Simulation summary

Task: estimate the r2SCAN with the gap of HSE06, with independent particles result for B3 MgTe.
Answer: maximum refractive index over all polarization directions at a wavelength of 1550 nm 2.28

Task: estimate the r2SCAN+rVV10 with the gap of HSE06, with independent particles result for defect chalcopyrite CdGa2Te4 (I-4).
Answer: maximum refractive index over all polarization directions at a wavelength of 1550 nm 2.98

Q: What does r2SCAN with the gap of HSE06, with independent particles give for InGaN2 (Pmc21)?
A: The maximum refractive index over all polarization directions at a wavelength of 1550 nm is 2.47.

Q: What does r2SCAN with the gap of HSE06, with independent particles give for GaS (R3m)?
A: The maximum refractive index over all polarization directions at a wavelength of 1550 nm is 2.54.

Task: estimate the r2SCAN with the gap of HSE06, with independent particles result for Cu2CdGeSeS3 (Cm).
Answer: maximum refractive index over all polarization directions at a wavelength of 1550 nm 2.90

Q: What does r2SCAN with the gap of HSE06, with independent particles give for Sr4(CN2)N2 (Pnma)?
A: The maximum refractive index over all polarization directions at a wavelength of 1550 nm is 2.28.

Q: What does r2SCAN with the gap of HSE06, with independent particles give for Cu2BeSnSe4 (I-4)?
A: The maximum refractive index over all polarization directions at a wavelength of 1550 nm is 3.14.

Q: What does r2SCAN with the gap of HSE06, with independent particles give for AlSb (F-43m)?
A: The maximum refractive index over all polarization directions at a wavelength of 1550 nm is 3.21.

Task: estimate the r2SCAN with the gap of HSE06, with independent particles result for Zn8Se7S (F-43m).
Answer: maximum refractive index over all polarization directions at a wavelength of 1550 nm 2.46

Task: estimate the r2SCAN+rVV10 with the gap of HSE06, with independent particles result for Ga4Se3S (P63mc).
Answer: maximum refractive index over all polarization directions at a wavelength of 1550 nm 2.67

Task: estimate the r2SCAN+rVV10 with the gap of G₀W₀@r2SCAN, with independent particles result for HgCdTeS (I212121) (gap: G0W0, wavelength: 1550, height: 310).
Answer: maximum refractive index over all polarization directions at a wavelength of 1550 nm 3.18

Task: estimate the r2SCAN with the gap of HSE06, with independent particles result for Au8GeS6 (Pna21).
Answer: maximum refractive index over all polarization directions at a wavelength of 1550 nm 3.08

Q: What does r2SCAN+rVV10 with the gap of HSE06, with independent particles give for Ag2CdSiSeS3 (Cm)?
A: The maximum refractive index over all polarization directions at a wavelength of 1550 nm is 2.50.

Q: What does r2SCAN with the gap of HSE06, with independent particles give for chalcopyrite LiGaTe2 (I-42d)?
A: The maximum refractive index over all polarization directions at a wavelength of 1550 nm is 2.64.

Task: estimate the r2SCAN+rVV10 with the gap of HSE06, with independent particles result for ScSbS3 (P21/m).
Answer: maximum refractive index over all polarization directions at a wavelength of 1550 nm 3.11

Q: What does r2SCAN+rVV10 with the gap of HSE06, with independent particles give for CaMg2As2 (P-3m1)?
A: The maximum refractive index over all polarization directions at a wavelength of 1550 nm is 2.89.